Simulation summary

Crystal  Theory  Remark  Shortest Ti-Ti distance [Å]
Σ7 (21-30)[0001] symmetric tilt grain boundary in hcp Ti  r2SCAN  a lower structure may exist; may depend on the cell's size  2.61